First-principles data

r2SCAN meta-GGA run on tetragonal AuIr4Y5 (P4/mmm, #123) finished: width of hyperbolic range = 0.00 eV, mean interband ε2 from 800 to 2500 nm = 48
r2SCAN meta-GGA run on orthorhombic Al9Sr3Zn2 (Immm, #71) finished: width of hyperbolic range = 0.00 eV, mean interband ε2 from 800 to 2500 nm = 43
r2SCAN meta-GGA run on tetragonal GeNi5Ti (P4/mmm, #123) finished: width of hyperbolic range = 0.00 eV, mean interband ε2 from 800 to 2500 nm = 36
r2SCAN meta-GGA run on tetragonal Fe9Ge2Zn (I4/mmm, #139) finished: width of hyperbolic range = 0.00 eV, mean interband ε2 from 800 to 2500 nm = 31
r2SCAN meta-GGA run on monoclinic Mo5V5W2 (C2/m, #12) finished: width of hyperbolic range = 0.00 eV, mean interband ε2 from 800 to 2500 nm = 49
r2SCAN meta-GGA run on Zr6ZnSn2 (P-62m) finished: width of hyperbolic range = 0.00 eV, mean interband ε2 from 800 to 2500 nm = 27
r2SCAN meta-GGA run on AgGa2 (I4/mcm) finished: width of hyperbolic range = 0.00 eV, mean interband ε2 from 800 to 2500 nm = 62
r2SCAN meta-GGA run on orthorhombic AlSiSr2 (Amm2, #38) finished: width of hyperbolic range = 0.31 eV, mean interband ε2 from 800 to 2500 nm = 8.6